Computed values

Task: estimate the PBEsol result for AuPdTi (I4mm).
Answer: formation energy -0.63 eV per atom

Q: What does PBEsol give for La2AsSb (P4/mmm)?
A: The formation energy is -1.35 eV per atom.

Task: estimate the PBEsol result for LaYBi2 (R-3m).
Answer: formation energy -1.01 eV per atom

Q: What does PET-OMat-S (machine-learned potential) give for Mo$_5$Ti$_4$ (Fmmm)?
A: The formation energy is -0.09 eV per atom.

Q: What does HSE06 give for W$_2$SeTe$_3$ (Pmc2$_1$) (remark: doubtful: it includes the strain energy of another functional's geometry)?
A: The formation energy is -0.23 eV per atom.

Task: estimate the HSE06 result for Hf2Ni2AlSb (I-42d) (remark: doubtful: it includes the strain energy of another functional's geometry).
Answer: formation energy -0.76 eV per atom

Q: What does TM give for a 2D sheet of LaFAt$_2$ (R3m) (1-layer) (remark: doubtful: it includes the strain energy of another functional's geometry)?
A: The formation energy is -2.49 eV per atom.

Task: estimate the r2SCAN result for Nb6AlGa (Pm-3).
Answer: formation energy -0.24 eV per atom

Task: estimate the MACE-MPA-0 (machine-learned potential) result for IrSrO$_3$ (P6$_3$mc).
Answer: formation energy -1.70 eV per atom

Task: estimate the BLYP result for PtCoW$_2$ (I4/mmm) (remark: doubtful: it includes the strain energy of another functional's geometry).
Answer: formation energy -0.02 eV per atom

Q: What does rev-vdW-DF2 give for a 2D sheet of α-germanium monosulfide (1-layer) (remark: doubtful: it relaxed to a cell whose proportions differ from the given one's by over 8%)?
A: The formation energy is -0.27 eV per atom.

Q: What does SevenNet-l3i5+D3(BJ) (machine-learned potential) give for YScO3 (Pnma)?
A: The formation energy is -3.63 eV per atom.

Q: What does MACE-MPA-0+D3(BJ) (machine-learned potential) give for CsTlO2 (R-3m)?
A: The formation energy is -1.15 eV per atom.

Q: What does PBEsol give for Ta$_3$AsP$_2$ (P$\bar{6}$m2)?
A: The formation energy is -0.89 eV per atom.

Task: estimate the PBEsol result for Ba3CaSe4 (Cmmm).
Answer: formation energy -2.02 eV per atom

Task: estimate the rev-vdW-DF2 result for a sheet of HfZr3S8 (R-3m) (1 layer).
Answer: formation energy -1.64 eV per atom

Q: What does rev-vdW-DF2 give for TaSn3Te5SSe2 (Pm)?
A: The formation energy is -0.28 eV per atom.

Q: What does r2SCAN+SOC give for PtHfGe (P$\bar{6}$2m) (remark: doubtful: it includes the strain energy of another functional's geometry)?
A: The formation energy is -0.90 eV per atom.

Task: estimate the HSE06 result for AlBi2Se4 (Pbam) (remark: doubtful: it includes the strain energy of another functional's geometry).
Answer: formation energy -0.44 eV per atom

Task: estimate the PET-OMat-S (machine-learned potential) result for ZnIrZr$_2$ (P2$_1$/m).
Answer: formation energy -0.63 eV per atom

Q: What does HSE06+D3(BJ) give for a 2D sheet of Ni$_2$TeSe$_3$ (R$\bar{3}$m) (1-layer) (remark: doubtful: it includes the strain energy of another functional's geometry)?
A: The formation energy is -0.12 eV per atom.

Task: estimate the MS2 result for Al4Si2SeS (I-4).
Answer: formation energy -0.42 eV per atom

Task: estimate the HSE06 result for PtAu3 (R-3m) (remark: doubtful: it includes the strain energy of another functional's geometry).
Answer: formation energy 0.00 eV per atom

Task: estimate the SCAN result for sodium gallate (I$\bar{4}$2d) (remark: doubtful: it includes the strain energy of another functional's geometry).
Answer: formation energy -2.08 eV per atom

Task: estimate the PET-OMat-S (machine-learned potential) result for Hf3Sc3Rh4In6 (Amm2).
Answer: formation energy -0.62 eV per atom

Q: What does SevenNet-l3i5 (machine-learned potential) give for Ba2CuN2 (I4/mmm)?
A: The formation energy is -0.35 eV per atom.

Task: estimate the PBEsol result for VK$_2$Cl$_3$F (Immm) (remark: not the ground state).
Answer: formation energy -1.90 eV per atom

Q: What does PBEsol give for Cu$_2$Ag (I4/mmm)?
A: The formation energy is 0.07 eV per atom.

Task: estimate the GAM result for Sr$_2$BaS$_3$ (C2/c).
Answer: formation energy -1.83 eV per atom

Q: What does PBEsol give for Ge8SnSi (Cm)?
A: The formation energy is 0.03 eV per atom.

Task: estimate the r2SCAN+rVV10 result for KGeO$_6$I (P312).
Answer: formation energy -1.26 eV per atom

Q: What does PET-OMAD-S (machine-learned potential) give for PtIrZr$_2$Si$_2$ (Pmn2$_1$)?
A: The formation energy is -1.20 eV per atom.